First-principles data

formula; system; theory; remark; (0/-1) charge transition level above the a-Si3N4 VBM [eV]; (-1/-3) charge transition level above the a-Si3N4 VBM [eV]
nitrogen interstitial close to the SiO2/Si3N4 interface; in a-Si3N4, 3.1 Å from interface 1, nearest neighbours 1 N + 2 Si (q = +1) and 3 Si (q = -3); TASK; "one site in one model; the same calculation in HSE06 missed its lab check"; 1.05; 2.57